DFT results

Formula	Space group	System	Theory	Work function φ [eV]
Hf2NiGe2	C2/m	(010) face, slab thickness = 3.9 Å	PBEsol	4.43